According to r²SCAN+rVV10//rev-vdW-DF2, PO adsorbed on Ru/Si-terminated CsCl-type RuSi(110) (remark: the same calculation in rev-vdW-DF2 missed its lab check) has a formation energy w.r.t. H$_{2}$O(g) + PH$_{3}$(g) + H$_{2}$(g) of -0.85 eV. At the r²SCAN+rVV10//rev-vdW-DF2 level, CH2NC adsorbed on Si-terminated Mo5Si3(110) (remark: the same calculation in rev-vdW-DF2 missed its lab check) shows a formation energy w.r.t. CH$_{4}$(g) + NH$_{3}$(g) + H$_{2}$(g) of 3.49 eV. At the HSE06 level, a peroxide defect (q = +2) formed by hole self-trapping in amorphous In-Zn oxide with In:Zn = 1:2 (on atoms within a few Å of an O site at the top of the valence band, originally bonded to Zn at 1.99 Å, In at 2.12 Å, In at 2.41 Å, Zn at 2.49 Å, Fermi level at the conduction band minimum, against the perfect film) (remark: a learned potential made the glass; not checked against measurements, and a related check on crystals missed; one site in one model) shows a formation energy in charge state +2 of 2.58 eV. At the r2SCAN level, O-site F in amorphous Ga-Zn mixed oxide ([Ga]:[Zn] = 1:5) (at an O site originally bonded to Zn at 1.96 Å, Zn at 2.00 Å, Zn at 2.02 Å, Zn at 2.03 Å, Fermi level at the conduction band minimum, against ½F2 and ½O2) (remark: a learned potential made the glass; not checked against measurements; one site in one model; the ion has left its site, so it's more like an interstitial near a neutral vacancy; in a larger cell the conduction band may take its electrons) shows a formation energy in charge state -1 of 0.75 eV. At the DD-PBE0 level, fluorine incorporated in place of oxygen in an amorphous oxide of In, Ga and Zn in the atomic ratio 5:1:3 (at an O site originally bonded to Zn at 1.99 Å, In at 2.05 Å, In at 2.09 Å, Fermi level at the conduction band minimum, against ½F2 and ½O2) (remark: a learned potential made the glass; not checked against measurements; one site in one model) shows a formation energy in charge state +1 of -1.34 eV. At the optB88-vdW//rev-vdW-DF2 level, CH adsorbed on the Rh (111) facet (remark: the same calculation in rev-vdW-DF2 missed its lab check) shows a formation energy relative to CH$_{4}$(g) and H$_{2}$(g) of 0.66 eV. At the optB88-vdW//rev-vdW-DF2 level, adsorbed PO on Al-terminated Al$_{3}$Ta(110) (remark: the same calculation in rev-vdW-DF2 missed its lab check) shows a formation energy w.r.t. H$_{2}$O(g) + PH$_{3}$(g) + H$_{2}$(g) of -1.11 eV. According to RPBE//rev-vdW-DF2, CHNH2 adsorbed on Ni(111) (remark: the same calculation in rev-vdW-DF2 missed its lab check) has a formation energy w.r.t. CH$_{4}$(g) + NH$_{3}$(g) + H$_{2}$(g) of 1.98 eV. At the r2SCAN level, an O-O dimer formed by self-trapped holes (peroxide, defect charge +2) in an amorphous oxide with cation ratio In:Ga:Zn = 1:4:1 (mean over sites at the top of the valence band, Fermi level at the conduction band minimum, against the perfect film) (remark: a learned potential made the glass; not checked against measurements, and a related check on crystals missed) shows a formation energy in charge state +2 of 3.67 eV. According to HSE06 (relaxed in HSE06), interstitial F in amorphous In-Ga-Zn oxide (In:Ga:Zn = 3:2:1) (at a site where it rests at charge -1 as a fluoride ion, with F bonded to In at 2.11 Å, Zn at 2.23 Å, In at 2.28 Å, Zn at 2.37 Å, Fermi level at the conduction band minimum, against ½F2) (remark: a learned potential made the glass; not checked against measurements; one site in one model) has a formation energy in charge state -1 of -2.56 eV. At the r²SCAN+rVV10//rev-vdW-DF2 level, surface-bound WBr on silicon-terminated tetragonal WSi$_{2}$(112) (remark: the same calculation in rev-vdW-DF2 missed its lab check) shows a formation energy referenced to solid W and gas-phase HBr and H$_{2}$ of -1.26 eV. According to optB88-vdW//rev-vdW-DF2, AlH2(N(CH3)3) adsorbed on Mo(110) (remark: the same calculation in rev-vdW-DF2 missed its lab check; some starts fell apart, so it may be short-lived) has a ΔE$_{form}$ (ref. Al(s), CH$_{4}$(g), NH$_{3}$(g), H$_{2}$(g)) of -0.47 eV.